First-principles data

We ran MACE-MPA-0 (machine-learned potential) on AuO2 (space group Cmcm) (remark: doubtful: it includes the strain energy of another functional's geometry) and found that its formation enthalpy is 0.14 eV/atom.